First-principles data

1. InHBr in C2/m, (001) surface, 4.5 Å film: PBEsol E_surf 0.09 J/m^2
2. NbTi2C3 in P-3m1, #164, (11-20)-oriented surface, 9.2 Å thick: HSEsol (remark: doubtful: it includes the strain energy of another functional's geometry) E_surf 4.08 J/m^2
3. Pb3CdSnTe5 in Cm, #8, (0 1 0)-oriented surface, 9.0 Å thick: WC (remark: doubtful: it includes the strain energy of another functional's geometry) E_surf 0.36 J/m^2
4. Ti5NbZn6 in Immm, #71, (0 0 1)-oriented surface, 5.9 Å thick: MACE-MPA-0 (machine-learned potential) E_surf 1.59 J/m^2
5. LaYPdCu in F-43m, (110) surface, 5.0 Å film: r²SCAN+SOC (remark: doubtful: it includes the strain energy of another functional's geometry) E_surf 0.83 J/m^2
6. AcTlSe2 in R-3m, (11-20) surface, 11.3 Å film: r2SCAN E_surf 0.63 J/m^2
7. RuAgCu2 in P3m1, #156, (11-20)-oriented surface, 5.3 Å thick: PBEsol E_surf 1.78 J/m^2
8. Ba2Sr6Ca in C2/m, #12, (1 0 0)-oriented surface, 18.7 Å thick: LDA (remark: doubtful: it includes the strain energy of another functional's geometry) E_surf 0.62 J/m^2
9. RbKS in Pnma, #62, (0 0 1)-oriented surface, 9.4 Å thick: PET-MAD-S 1.6 (machine-learned potential) E_surf 0.29 J/m^2
10. manganese metal in P63/mmc, #194, (0001)-oriented surface, 15.9 Å thick: HSE06 (remark: doubtful: it includes the strain energy of another functional's geometry) E_surf 3.05 J/m^2
11. LaIrZn in P-6m2, #187, (11-20)-oriented surface, 4.3 Å thick: PET-OMat-S (machine-learned potential) E_surf 0.74 J/m^2
12. PtAg3 in Pm-3m, (311) surface, 6.0 Å film: EAM (force field) E_surf 1.42 J/m^2
13. Mg5Hf3 in P4/mmm, (110) surface, 11.0 Å film: PET-OMat-S (machine-learned potential) E_surf 1.10 J/m^2
14. Pd2AuSn4 in C2/m, (110) surface, 7.5 Å film: PET-OMat-S (machine-learned potential) E_surf 0.56 J/m^2
15. SrMgHfPt2 in I-4m2, #119, (1 0 0)-oriented surface, 8.7 Å thick: HISS+SOC (remark: doubtful: it includes the strain energy of another functional's geometry) E_surf 1.21 J/m^2
16. YHOS in P21/m, #11, (0 1 0)-oriented surface, 7.7 Å thick: SCAN+rVV10 (remark: doubtful: it includes the strain energy of another functional's geometry) E_surf 0.89 J/m^2
17. strontium zinc oxide in Pna21, #33, (0 1 0)-oriented surface, 10.8 Å thick: PBEsol E_surf 0.69 J/m^2
18. CaZnPb in P63mc, #186, (10-10)-oriented surface, 12.2 Å thick: r²SCAN+SOC E_surf 1.04 J/m^2
19. AuSn5P4 in I4/mmm, #139, (0 0 1)-oriented surface, 13.8 Å thick: r²SCAN+SOC (remark: doubtful: it includes the strain energy of another functional's geometry) E_surf 0.42 J/m^2
20. MgNi2Cu3 in R-3m, #166, (0001)-oriented surface, 18.8 Å thick: MACE-MPA-0 (machine-learned potential) E_surf 1.03 J/m^2
21. ordered Hg0.75Zn0.25Te in R3m, #160, (11-20)-oriented surface, 6.8 Å thick: HSE06 (remark: doubtful: it includes the strain energy of another functional's geometry) E_surf 0.17 J/m^2
22. Rh2WO6 in P42/mnm, #136, (0 0 1)-oriented surface, 4.5 Å thick: rMS-RPBEl (remark: doubtful: it includes the strain energy of another functional's geometry) E_surf 1.71 J/m^2
23. KNaZnO2 in C2/c, #15, (1 1 0)-oriented surface, 9.7 Å thick: MACE-MPA-0 (machine-learned potential) E_surf 0.47 J/m^2
24. SrNi4Ga2 in I4/mcm, #140, (1 0 1)-oriented surface, 10.5 Å thick: r²SCAN+rVV10 E_surf 1.53 J/m^2
25. VO in P4/nmm, (001) surface, 4.5 Å film: PBEsol+U (remark: doubtful: it includes the strain energy of another functional's geometry) E_surf -1.18 J/m^2
26. Co3Cu4 in I4mm, #107, (1 0 0)-oriented surface, 5.0 Å thick: r2SCAN (remark: doubtful: the cells may differ in a second way, such as a distortion that only some of them made, so their differences needn't come from the stated change) E_surf 1.96 J/m^2
27. SrCa2Au in P4mm, #99, (1 1 0)-oriented surface, 8.0 Å thick: HSE06 (remark: doubtful: it includes the strain energy of another functional's geometry) E_surf 0.46 J/m^2
28. CsKO in C2/m, #12, (0 0 1)-oriented surface, 13.5 Å thick: r2SCAN E_surf 0.19 J/m^2
29. HfTiN in P3m1, #156, (11-20)-oriented surface, 15.5 Å thick: HSEsol (remark: doubtful: it includes the strain energy of another functional's geometry) E_surf 2.49 J/m^2
30. CoSn4 in P4/nbm, #125, (1 0 0)-oriented surface, 12.4 Å thick: HSE06 (remark: doubtful: it includes the strain energy of another functional's geometry) E_surf 0.87 J/m^2
31. Ag3CuIn3 in P63/mmc, (10-10) surface, 14.4 Å film: HSEsol (remark: doubtful: it includes the strain energy of another functional's geometry) E_surf 0.73 J/m^2
32. HoOH in F-43m, (110) surface, 5.5 Å film: PBEsol E_surf 1.08 J/m^2